Computed values

| Crystal | System | Functional | Remark | net charge on the He atom by Bader partitioning [e] | Δr_max of the host atoms [Å] | Distortion energy of the glass matrix [eV] |
|---|---|---|---|---|---|---|
| amorphous carbon-doped silicon oxide (SiCOH) with a methyl/Si molar ratio of two thirds (represented by Si27C18O45H54) | one He atom, lowest-energy interstitial site of one cell, centre 2.96 Å from the nearest pristine host atom, shortest contact with the host He···O 2.98 Å, static configuration | r2SCAN+rVV10 | the glass is a bond-switching model | -0.01 | 0.02 | 0.00 |